Computed values

r2SCAN run on tetragonal MgNbCo2 (P4/mmm) finished: reflectivity (450 nm) = 51 %, reflectivity (550 nm) = 50 %, reflectivity (633 nm) = 54 %, reflectivity (650 nm) = 53 %
r2SCAN run on monoclinic Ca4CuAu (C2/c) finished: reflectivity (450 nm) = 59 %, reflectivity (550 nm) = 68 %, reflectivity (633 nm) = 67 %, reflectivity (650 nm) = 68 %
r2SCAN run on CaHfPd2 (P4/mmm) finished: reflectivity (450 nm) = 39 %, reflectivity (550 nm) = 48 %, reflectivity (633 nm) = 62 %, reflectivity (650 nm) = 64 %
r2SCAN run on tetragonal NiRhZnGe (I-4m2) finished: reflectivity (450 nm) = 53 %, reflectivity (550 nm) = 48 %, reflectivity (633 nm) = 50 %, reflectivity (650 nm) = 51 %
r2SCAN run on monoclinic Ba3Pd2Ge4 (C2/m) finished: reflectivity (450 nm) = 38 %, reflectivity (550 nm) = 42 %, reflectivity (633 nm) = 43 %, reflectivity (650 nm) = 45 %
r2SCAN run on Fe5Co (P4/mmm) finished: reflectivity (450 nm) = 49 %, reflectivity (550 nm) = 52 %, reflectivity (633 nm) = 55 %, reflectivity (650 nm) = 55 %
r2SCAN run on orthorhombic Sc5TiRu6 (Cmmm) finished: reflectivity (450 nm) = 47 %, reflectivity (550 nm) = 46 %, reflectivity (633 nm) = 41 %, reflectivity (650 nm) = 39 %
r2SCAN run on orthorhombic CaPdAl2 (Cmcm) finished: reflectivity (450 nm) = 49 %, reflectivity (550 nm) = 48 %, reflectivity (633 nm) = 54 %, reflectivity (650 nm) = 56 %
r2SCAN run on monoclinic Ca2Au7Ga2 (C2/m) finished: reflectivity (450 nm) = 55 %, reflectivity (550 nm) = 67 %, reflectivity (633 nm) = 70 %, reflectivity (650 nm) = 71 %
r2SCAN run on Cu6ZnIn (P-6m2) finished: reflectivity (450 nm) = 51 %, reflectivity (550 nm) = 75 %, reflectivity (633 nm) = 88 %, reflectivity (650 nm) = 89 %
r2SCAN run on cubic Ba4Zn (Pm-3m) finished: reflectivity (450 nm) = 47 %, reflectivity (550 nm) = 58 %, reflectivity (633 nm) = 54 %, reflectivity (650 nm) = 55 %
r2SCAN run on cubic Lu4Ir7Ge6 (Im-3m) finished: reflectivity (450 nm) = 52 %, reflectivity (550 nm) = 48 %, reflectivity (633 nm) = 47 %, reflectivity (650 nm) = 46 %